[DFT-PBEsol] TiHfGe2O8 in Immm, neutral germanium vacancy defect (Vac_{Ge}), 36-atom cell: average outward movement of the atoms coordinating the defect site = 0.207 Å, greatest distance moved by any host atom = 0.492 Å